Calculations on a neutral Al-on-Sb antisite (site 6 of 6) in Ga3Al5Sb8 (space group Cm) (32-atom cell) with GGA-PBE (remark: doubtful) yield a theoretical widest gap near the Fermi level of 0.242 eV.